At the r2SCAN+rVV10 level, K4CrPu3S8 [R-3m] shows a net magnetization of 1.12 μB/atom. According to r2SCAN+rVV10, Cl1 Cs4 F2 H1 [P2/m] has a V/N of 31.2 Å^3/atom.